At the DFT-PBEsol level, monoclinic (P21/c) Hf0.5Zr0.5O2 with Ga on 6.25% of the cation sites and F on 3.12% of the anion sites (stress-free, one quasi-random Hf15Zr15Ga2O62F2 cell) (remark: not checked against measurements) shows a shortest edge length of the pseudo-cubic unit cell of 5.111 Å, a pseudocubic lattice parameter bpc, with apc ≤ bpc ≤ cpc of 5.166 Å and a maximum pseudocubic lattice parameter of 5.301 Å.
According to DFT-r2SCAN, the (110) APB in BP (F4̄3m, #216) (image separation of 30 Å) (remark: not checked against measurements) has a calculated BGN of 0.165 eV, a VBM shift relative to the perfect crystal of 0.030 eV and a conduction-band-edge shift with respect to the defect-free crystal, ΔE_CBM of -0.135 eV.